r2SCAN+rVV10 gives the etch step (*Ge)2(*GeH)Ge(OH) + HBr(g) → (*Ge)2GeBr(OH) + *GeH2 (HBr breaking the Ge-Ge dimer bond) on Ge(100)-(2×1), with one OH and one H on each dimer, and every OH on the same side of the row (at the Ge that starts bonded to O at 1.80, Ge at 2.44, Ge at 2.45 and Ge at 2.51 Å, whose 2.51 Å bond breaks, 1.28 nm² cell) a Ge–Br distance of the newly created bond at the product geometry of 2.36 Å and a Ge–H distance of the newly created bond at the product geometry of 1.52 Å.